DFT results

[optB88-vdW] Zr3Ti4N7 (R-3m): density of states within about 0.4 eV of the Fermi energy = 0.395 states/eV per atom
[WC] (010) TaV5C6 surface (#12), t_film = 13.3 Å: density of states within about 0.2 eV of the Fermi energy = 0.557 states/eV per atom